{"compound": "(10-10)-oriented beta-Si₃N₄ surface", "experimental value": "Si3N4 (phase not stated): mean surface energy = 1.8 J/m² (powder, clean, not oxidised)", "method": "DFT (r2SCAN)", "remark": "may be polar", "specific surface energy [J/m²]": 2.6}
{"compound": "Co₂MnO₅(OH)", "space_group": "Cm", "system": "(201) surface plane", "method": "r2SCAN+rVV10", "specific surface energy [J/m²]": 1.4}